## Co in Fm-3m, close-packed ledge of type A, with a fourfold microfacet, on (111)-oriented surfaces, vicinal model: unreconstructed (112), single-height steps, terrace width = 5.7 Å
DFT (PBEsol) results
remark: the same calculation in r2SCAN+rVV10 missed its lab check
step formation energy per period: 523 meV
step formation energy per length: 213.6 meV/Å